Computed values

With LDA, we obtain for MgHgBe₂Te₄ (P3m1) an effective mass of electrons of 0.11 m0.
Calculations on Sc2GeO4 (R-3m) with SOGGA11 (remark: doubtful: it includes the strain energy of another functional's geometry) yield a ΔE_f of -1.80 eV per atom.
Calculations on AlGa₃Sb₃P (R3m) with PET-OMat-S (machine-learned potential) yield a ΔE_f of -0.18 eV per atom.
Calculations on Ca₄TeSF₄ (C2/m) (same cell size and shape as Ca₄SeSF₄) with HISS yield a calculated E_g of 3.52 eV.
Calculations on YLu₃Sb₂Te₂ (Cm) with PBEsol yield a polycrystalline longitudinal sound velocity of 3.720 km s⁻¹, a speed of sound (shear waves, polycrystal) of 2.091 km s⁻¹ and a Debye temperature derived from elastic moduli of 230.4 K.
Calculations on MgAgTe₂ (Amm2) with r²SCAN yield a near-Fermi-level density of states (DOS, window half-width ≈ 0.2 eV) of 0.406 states/eV per atom, a mean magnitude of the group velocity on the Fermi surface of 5.207 10⁵ m/s, a Drude plasma energy ħω_p averaged over directions of 3.631 eV and a directionally averaged resistivity–mean free path product of 23.97 10⁻¹⁶ Ω m².
With PET-OMat-S (machine-learned potential), we obtain for NaCl-type indium(III) arsenide ((001) plane strained biaxially by +2%) a lowest q = 0 optical phonon frequency ν_opt (minus sign if imaginary) of 56.92 cm^-1.
With PBEsol+D3(BJ), we obtain for SnP3 (R-3m) (remark: doubtful: it includes the strain energy of another functional's geometry) a ΔE_f of -0.07 eV per atom.
With WC, we obtain for Li3N (Pm-3m) (-1.5% uniaxial strain along [001]) a calculated E_g of 0.79 eV. Measurements on unstrained Li3N (P6/mmm) find a band gap of 2.2 eV (300 K).
Calculations on Sn₂Si₃C₃ (Pm) (+1% equibiaxial strain in (100), other strain components zero) with PBEsol yield a calculated E_g of 0.00 eV.
With r2SCAN+D3(BJ), we obtain for Hf2ZrTiN2 (Amm2) a mean atomic volume of 14.6 Å³/atom.
With PBEsol, we obtain for InGa₂AlP₄ (P-42m) ((001) plane strained biaxially by +1%) (remark: doubtful) an average high-frequency dielectric constant of 10.30 and a n_∞ (orientational average) of 3.209.
Calculations on GaAl₃As₃Sb (P3m1) with MS2 yield a mean atomic volume of 24.5 Å³/atom.
Calculations on ScRh2Si2 (I4/mmm) with PBEsol yield a K_0 of 178 GPa.
With LDA+U, we obtain for V₄SnO₂Se (P-6m2) a mean atomic volume of 12.8 Å³/atom.
Calculations on delta-Al3Ni2 (P-3m1) (-3% uniaxial strain along [11-20], other dimensions held) with LDA yield a near-Fermi-level density of states (DOS, window half-width ≈ 0.2 eV) of 0.255 states/eV per atom, a strain-induced change in total energy of 10.56 meV atom⁻¹ and a uniaxial stress (+ tensile, − compressive) of -8.908 GPa.